Within r2SCAN, the nitrogen-yttrium pair (NO–YHf) in ordered Hf0.5Zr0.5O2 [No. 7] (polar orthorhombic phase, Hf and Zr in alternate (001) planes, charge +3, at a 3-fold site of O, C1 symmetry, local vibrational mode: the highest of 2) is found to have a share of the mode's kinetic energy (on the defect's N) of 0.56, a share of the mode's kinetic energy (on an O 1.34 Å from the defect's N) of 0.34 and a share of the mode's kinetic energy (on an O 1.36 Å from the defect's N) of 0.09.